Calculated properties

When Br_Te (site 1 of 2) in rhombohedral La8GeP3Te4 (R-3m) (substitution level 1/8) is calculated with r²SCAN-L (remark: doubtful: it includes the strain energy of another functional's geometry), the energy of substitution is 0.09 eV.

We ran DFT-HSE06 on Al_Ga in niobium gallium carbide MAX phase (substitution level 1/8) and found that its energy of substitution is 0.07 eV.

When In_Al in trigonal Co2AlSi2 (P-3m1) (substitution level 1/9) is calculated with PET-OMAD-S (machine-learned potential), the energy of substitution is 2.11 eV.

When S_O (4-fold site) in monoclinic Rb2Li2ThO4 (C2/m) (substitution level 1/16) is calculated with SevenNet-l3i5 (machine-learned potential), the energy of substitution is 2.03 eV.